Computed values

formula, system, method, remark, result
V_O in a-In2O3, "180-atom supercell, sample 1", HISS + transition-state theory with r2SCAN prefactors, a learned potential made the glass; not checked against measurements; corrected for the glass's own relaxation; a lower path may be missing, "log10 of the defect's diffusivity in cm²/s (charge +2, at 100 °C) -16.2; log10 of the defect's diffusivity in cm²/s (charge +2, at 200 °C) -12.9; log10 of the defect's diffusivity in cm²/s (charge +2, at 300 °C) -10.8; log10 of the defect's diffusivity in cm²/s (charge +2, at 400 °C) -9.3"
interstitial H in amorphous Ga-Zn oxide (Ga:Zn = 1:2), 156-atom sample no. 6, HSE06 + transition-state theory with r2SCAN prefactors, "a learned potential made the glass; the activation energy is too high, to judge by measurements", "log10 of the defect's diffusivity in cm²/s (at 100 °C, Fermi level at the conduction band minimum, with trapping at charge -1) -15.2; log10 of the defect's diffusivity in cm²/s (at 200 °C, Fermi level at the conduction band minimum, with trapping at charge -1) -12.3; log10 of the defect's diffusivity in cm²/s (at 300 °C, Fermi level at the conduction band minimum, with trapping at charge -1) -10.4; log10 of the defect's diffusivity in cm²/s (at 400 °C, Fermi level at the conduction band minimum, with trapping at charge -1) -9.1"
H interstitial in amorphous In-Ga-Zn-O (In:Ga:Zn = 1:1:4), "156-atom supercell, sample 4", HSE06 (relaxed in HSE06) + transition-state theory with r2SCAN prefactors, "a learned potential made the glass; the activation energy is too high, to judge by measurements", "log10 of the defect's diffusivity in cm²/s (at 100 °C, Fermi level at the conduction band minimum, with trapping at charge -1) -14.7; log10 of the defect's diffusivity in cm²/s (at 200 °C, Fermi level at the conduction band minimum, with trapping at charge -1) -12.0; log10 of the defect's diffusivity in cm²/s (at 300 °C, Fermi level at the conduction band minimum, with trapping at charge -1) -10.3; log10 of the defect's diffusivity in cm²/s (at 400 °C, Fermi level at the conduction band minimum, with trapping at charge -1) -9.0"
interstitial H in a-InGaZnO4 cooled at a rate of 270 K ps⁻¹, "168-atom supercell, sample 8", DD-PBE0 + transition-state theory with r2SCAN prefactors, "a learned potential made the glass; the activation energy is too high, to judge by measurements", "log10 of the defect's diffusivity in cm²/s (charge +1, at 100 °C) -15.9; log10 of the defect's diffusivity in cm²/s (charge +1, at 200 °C) -12.9; log10 of the defect's diffusivity in cm²/s (charge +1, at 300 °C) -10.9"
hydrogen interstitial (H_i) in amorphous In-Ga oxide with In:Ga = 1:2, "180-atom supercell, sample 1", r2SCAN + transition-state theory, "a learned potential made the glass; the activation energy is too high, to judge by measurements", "log10 of the defect's diffusivity in cm²/s (charge +1, at 100 °C) -19.3; log10 of the defect's diffusivity in cm²/s (charge +1, at 200 °C) -15.5; log10 of the defect's diffusivity in cm²/s (charge +1, at 300 °C) -13.1; log10 of the defect's diffusivity in cm²/s (charge +1, at 400 °C) -11.3"
H interstitial in amorphous In-Ga-Mg-O (In:Ga:Mg = 1:1:1), "154-atom supercell, sample 6", HSE06 (relaxed in HSE06) + transition-state theory with r2SCAN prefactors, "a learned potential made the glass; the activation energy is too high, to judge by measurements on In-Ga-Zn oxides", "log10 of the defect's diffusivity in cm²/s (at 100 °C, Fermi level at the conduction band minimum, with trapping at charge -1) -20.4; log10 of the defect's diffusivity in cm²/s (at 200 °C, Fermi level at the conduction band minimum, with trapping at charge -1) -16.2; log10 of the defect's diffusivity in cm²/s (at 300 °C, Fermi level at the conduction band minimum, with trapping at charge -1) -13.5; log10 of the defect's diffusivity in cm²/s (at 400 °C, Fermi level at the conduction band minimum, with trapping at charge -1) -11.6"
H interstitial in amorphous In-Ga-Zn-O (In:Ga:Zn = 1:4:1), "174-atom supercell, sample 6", DD-PBE0 + transition-state theory with r2SCAN prefactors, "a learned potential made the glass; the activation energy is too high, to judge by measurements", "log10 of the defect's diffusivity in cm²/s (charge +1, at 100 °C) -19.3; log10 of the defect's diffusivity in cm²/s (charge +1, at 200 °C) -15.5; log10 of the defect's diffusivity in cm²/s (charge +1, at 300 °C) -13.0; log10 of the defect's diffusivity in cm²/s (charge +1, at 400 °C) -11.2"
an O vacancy in amorphous In-Zn oxide (In:Zn = 1:2), mean over samples, HSE06 (relaxed in HSE06) + transition-state theory with r2SCAN prefactors, a learned potential made the glass; not checked against measurements, "log10 of the defect's diffusivity in cm²/s (charge +2, at 100 °C) -17.9"
H interstitial in amorphous In-Al-Zn-O (In:Al:Zn = 3:1:2), "154-atom supercell, sample 4", DD-PBE0 + transition-state theory with r2SCAN prefactors, "a learned potential made the glass; the activation energy is too high, to judge by measurements on In-Ga-Zn oxides", "log10 of the defect's diffusivity in cm²/s (charge +1, at 100 °C) -20.7; log10 of the defect's diffusivity in cm²/s (charge +1, at 200 °C) -16.7; log10 of the defect's diffusivity in cm²/s (charge +1, at 300 °C) -14.1; log10 of the defect's diffusivity in cm²/s (charge +1, at 400 °C) -12.3"
interstitial hydrogen in amorphous SnO2, "156-atom supercell, sample 2", HISS + transition-state theory with r2SCAN prefactors, "a learned potential made the glass; the activation energy is too high, to judge by measurements on In-Ga-Zn oxides", "log10 of the defect's diffusivity in cm²/s (charge +1, at 100 °C) -24.9; log10 of the defect's diffusivity in cm²/s (charge +1, at 200 °C) -19.8; log10 of the defect's diffusivity in cm²/s (charge +1, at 300 °C) -16.5; log10 of the defect's diffusivity in cm²/s (charge +1, at 400 °C) -14.1"
H interstitial in amorphous In-Ga-Zn-O (In:Ga:Zn = 3:1:1), sample-averaged, HSE06 + transition-state theory with r2SCAN prefactors, "a learned potential made the glass; the activation energy is too high, to judge by measurements", "log10 of the defect's diffusivity in cm²/s (charge +1, at 100 °C) -18.0; log10 of the defect's diffusivity in cm²/s (charge +1, at 200 °C) -14.5"